Calculated properties

Re diffusion along the Σ3 (112)[1-10] symmetric tilt grain boundary in bcc W by RPBE (remark: the same calculation in r2SCAN missed its lab check) -> energy of the substitutional Re above the most stable state of Re there 0.00 eV, energy of the pair of substitutional Re and a vacancy on W sites above the most stable state of Re there 2.76 eV